DFT results

Compound	Space group	System	Theory	Remark	Vacuum work function [eV]
hexagonal ZrTi5	P-62m	(10-10) facet, 4.4 Å thick	DFT (PBEsol)	-	3.37
tetragonal TiNb7	I4/mmm	(100) facet, 9.2 Å thick	HSE06 hybrid DFT	-	4.69
Ca2Cu4SiGe	P-3m1	(10-10) surface, 10.6 Å film	HSE06 hybrid DFT	-	3.42
Cs2NaTiBr6	Fm-3m	(110) surface, 11.5 Å film	DFT (PBEsol)	-	4.06
tetragonal YRhPO	P4/nmm	(100) facet, 7.8 Å thick	DFT-LDA	-	4.31
monoclinic Pt4CuSn	C2/m	(100) facet, 8.8 Å thick	BEEF-vdW	-	5.26
hexagonal Hf2V3Fe	P6_3/mmc	(10-10) facet, 8.9 Å thick	HSEsol	-	3.49
tetragonal CsO2	-	(001) facet, 7.1 Å thick	DFT (PBEsol)	-	3.93
tetragonal MgGa2SiAs4	I-42m	(100) facet, 8.7 Å thick	r2SCAN meta-GGA	-	4.30
rutile-type CrO2	-	(100) facet, 6.6 Å thick	r2SCAN meta-GGA	-	6.64
tetragonal MgVGe	P4/nmm	(100) facet, 5.7 Å thick	TASK	doubtful	3.56
HfNbSn2S8	Pm	sheet, 2 layers	rVV10	doubtful	5.89